Task: estimate the transition-state theory on PBEsol result for a single magnesium adatom at an A-type step, with its square microfacet, on Rh(111) (remark: the same calculation in r2SCAN+rVV10 missed its lab check on barriers; only a scale, as the barrier is under 3 kT).
Answer: rate per path of hopping on the terrace (100 °C) 2e+11 s⁻¹, rate per path of hopping on the terrace (250 °C) 4.2e+11 s⁻¹ and rate per path of hopping on the terrace (400 °C) 6.2e+11 s⁻¹

Task: estimate the transition-state theory on r2SCAN+rVV10 result for an isolated Bi adatom at the B-type step (triangular microfacet) on Au(111) (remark: this method missed its lab check on barriers).
Answer: rate per path of hopping on the terrace (25 °C) 3e+10 s⁻¹ and rate per path of hopping on the terrace (100 °C) 6.8e+10 s⁻¹

Q: What does transition-state theory on PBEsol with r2SCAN+rVV10's prefactor give for an isolated Ni adatom at the B-type step (triangular microfacet) on Mg(0001) (remark: the same calculation in r2SCAN+rVV10 missed its lab check on barriers; the adatom is metastable, as it's lower once it enters or rearranges the surface)?
A: The rate per path of hopping on the terrace (25 °C) is 2e+10 s⁻¹ and the rate per path of hopping on the terrace (100 °C) is 5.4e+10 s⁻¹.

Task: estimate the transition-state theory on r2SCAN+rVV10 with PBEsol's prefactor result for a single Ti adatom at a close-packed step of Nb(110) (remark: this method missed its lab check on barriers; functionals disagree on its spin; the slab's magnetism may be an artefact).
Answer: rate per path of hopping on the terrace (25 °C) 1.8e+10 s⁻¹ and rate per path of hopping on the terrace (100 °C) 4.4e+10 s⁻¹

Task: estimate the transition-state theory on PBEsol with r2SCAN+rVV10's prefactor result for a single manganese adatom at an A-type step, with its square microfacet, on Re(0001) (remark: the same calculation in r2SCAN+rVV10 missed its lab check on barriers; functionals disagree on its spin; only a scale, as the barrier is under 3 kT).
Answer: rate per path of hopping on the terrace (25 °C) 4.1e+11 s⁻¹, rate per path of hopping on the terrace (100 °C) 5.2e+11 s⁻¹, rate per path of hopping on the terrace (250 °C) 7e+11 s⁻¹ and rate per path of hopping on the terrace (400 °C) 8.2e+11 s⁻¹